At the DD-PBE0 on HSE06 geometries level, Hf on In's site next to a vacancy of In in bixbyite In2O3 (space group Ia-3) (charge -1, spin 1/2, on the In site with 6 O at a mean 2.18 Å and the In site with 6 O at a mean 2.19 Å, about C1 symmetry, nucleus: In with 6 O at 2.10 to 2.27 Å, 2.22 Å from the atom with the most spin) (remark: this charge is never the stable one; the isotropic part lacks core polarization) shows a Fermi contact hyperfine parameter a of ¹¹⁵In of -71.5 MHz and an anisotropic ¹¹⁵In hyperfine interaction constant b (A∥ = a + 2b) of -2.55 MHz.